Simulation summary

Q: What does PBEsol give for the CaNiO3(100) surface (I4/mcm) (5.0 Å film)?
A: The net magnetic moment μ is 0.00 μB/atom.